crystal; space group; case; functional; work function [eV]
BaPdAg2In4; R-3m; (10-10) surface, 5.4 Å film; BLYP; 2.94
ScTe (scandium monotelluride); P4/nmm; (110) surface plane, 11.3 Å slab; GGA-PBEsol; 3.54
AlZnY2; P4/mmm; (110) surface plane, 7.5 Å slab; r2SCAN+SOC; 3.67
RhVSb; F-43m; (110) surface plane, 6.4 Å slab; r²SCAN; 4.51
Ga2Co; Cmcm; (001) surface plane, 22.4 Å slab; HSE; 4.11
Pt8Fe; -; slab cut parallel to the (100) plane, roughly 8 Å in thickness, a {110} face of the cubic parent, outermost platinum substituted with palladium; GGA-PBEsol; 4.80
TiSc2As3; I4/mmm; (110) surface plane, 10.6 Å slab; r2SCAN+rVV10; 4.01
Sc3SiSe2; Immm; (100) surface, 7.6 Å film; r²SCAN; 3.59
GeSbTe3; -; P substituting for Sb in a sheet, 1 in 8; r²SCAN; 4.97
IrRu; P-3m1; (10-10) surface plane, 9.4 Å slab; r²SCAN; 5.14
AlAuTa2; P4/mmm; (110) surface plane, 8.1 Å slab; GGA-PBEsol; 4.12
CuAuPd4; P4/mmm; (110) surface plane, 11.7 Å slab; r2SCAN+SOC; 5.13